Simulation summary

β-Si3N4 (space group P63/m), C on Si's site next to Ge on Si's site, net spin 1 μB at charge -1 and 0 μB at charge -2 | r2SCAN + one-dimensional multiphonon theory with HSE06 coupling (remark: such values missed their lab check badly, and real capture can be far faster) | direct MPE electron capture cross section at 300 K (initial charge -1): 4.4e-16 cm²
single Ni adatom on Al(111) with both in-plane lattice constants reduced by 1.5% | r2SCAN+rVV10 | ΔE for adatom–surface atom exchange: -1.144 eV